Calculated properties

transition-state theory on r2SCAN+rVV10 with PBEsol's prefactor run on a single Ru adatom at a B step (with a triangular microfacet), with Co in every third site of its edge, of Ru(0001) (remark: this method missed its lab check on barriers; the program warned about an electronic state; functionals disagree on its spin; the added element's arrangement is assumed; the prefactor is assumed, and may be tenfold off) finished: kex,down per path (T = 25 °C) = 1.7e+09 s⁻¹, kex,down per path (T = 100 °C) = 7.7e+09 s⁻¹, kex,down per path (T = 250 °C) = 4.5e+10 s⁻¹, kex,down per path (T = 400 °C) = 1.2e+11 s⁻¹
rev-vdW-DF2 run on Co/Si-terminated CoSi2(110) with an adlayer of N atoms, 1.21 nm² cell (remark: the surface itself rearranges; lies above a mixture of thinner and denser layers in rev-vdW-DF2; may be far too high, as forms that rebuild the surface were set aside) finished: work function for an areal density of 9.9 adsorbates per nm² = 5.50 eV, mean net charge per adsorbate from Bader analysis, coverage 9.9 per nm² = -2.01 e, work function for an areal density of 13.2 adsorbates per nm² = 5.60 eV, mean net charge per adsorbate from Bader analysis, coverage 13.2 per nm² = -2.02 e
ωB97M-V//r2SCAN+rVV10 run on a-HfO2 with a surface OH coverage of 6.7 per nm², reaction O-H* + Hf(MeCp)2Me2 → O-Hf(MeCp)Me2* + MeCpH (Hf(MeCp)2Me2 = dimethylbis(methylcyclopentadienyl)hafnium) at a full inhibitor layer of butanethiol (bound by BuSH + OH* → C4H9S* + H2O; 3.3 per nm²), less one molecule per cell,, 1.19 nm² cell (remark: not checked against measurements; one patch of a glass that a learned potential made; the separated products may be too high) finished: reaction energy between isolated reactants and isolated products = -0.42 eV
DFT (LDA) run on a parallel bilayer of WSe2 sliding from AbA BcB to AbA CaC stacking, under a vertical pressure of 4 GPa, sites lettered from the bottom, anions in capitals (remark: not checked against measurements) finished: C11 component of the monolayer's 2D stiffness tensor = 133.7 N/m, C12 component of the monolayer's 2D stiffness tensor = 23.4 N/m